Simulation summary

According to DD-r2SCAN, Cr at a substitutional site in c-silicon (most stable geometry for each charge state) has a relaxation volume (charge 0) of 4.3 Å³, a slope of the formation energy with tensile biaxial strain in the (001) plane (charge 0) of -34 meV/% and a slope of the formation energy with tensile strain under uniaxial stress along [110] (charge 0) of -16 meV/%.
According to HSE06, C substituting for Si complexed with F substituting for O in alpha-quartz silicon dioxide (most stable geometry for each charge state) (remark: not checked against measurements) has a relaxation volume (charge 0) of -3.4 Å³.
At the DD-r2SCAN level, a vacancy on the O sublattice in α-quartz germania (P3121) (most stable geometry for each charge state) (remark: not checked against measurements) shows a relaxation volume (charge +2, Fermi level at the valence band top) of -17.0 Å³, a relaxation volume (charge +2, Fermi level at the conduction band bottom) of -1.8 Å³, a slope of the formation energy with tensile biaxial strain in the (001) plane (charge +2, Fermi level at the valence band top) of 99 meV/%, a slope of the formation energy with tensile strain under uniaxial stress along [100] (charge +2, Fermi level at the valence band top, minimum over orientations) of -56 meV/% and a slope of the formation energy with tensile strain under uniaxial stress along [100] (charge +2, Fermi level at the valence band top, maximum over orientations) of 103 meV/%.
At the r2SCAN level, In on Al's site in Al (Fm-3m) shows a relaxation volume (216-site supercell) of 10.1 Å³ and a distance from the defect atom to the nearest Al atom of 2.90 Å.